Compound & System & Method & Remark & Zinc-67 isotropic hyperfine constant [MHz] & Smallest-magnitude principal value of the ⁶⁷Zn hyperfine tensor [MHz] & Intermediate-magnitude principal value of the ⁶⁷Zn hyperfine tensor [MHz] & Principal ⁶⁷Zn hyperfine coupling constant of largest magnitude [MHz] \\
\hline
amorphous InGaZnO4 (cooled at 270 K/ps) & Zn atom (neighbours O at 1.87, 1.87, 2.07 and 2.08 Å; H at 1.85 Å; nearest metal Zn at 2.81 Å; 1.85 Å from the defect) at interstitial H (charge 0; as H on metal; nearest metals Zn at 1.7 Å, Zn at 1.9 Å, In at 2.7 Å, Ga at 2.9 Å and Ga at 3.1 Å) & LAK on r²SCAN geometries & a learned potential made the glass; the structure isn't a minimum in HSE06; the isotropic part lacks core polarization; this form is never the stable one in HSE06 & -47.3 & -31.9 & -40.4 & -69.5 \\